Calculated properties

cesium barium manganese bromide Cs$_2$BaMnBr$_6$ [P$\bar{3}$m1, trigonal] by r2SCAN+rVV10 -> maximum atom-resolved spin moment 4.613 μ_B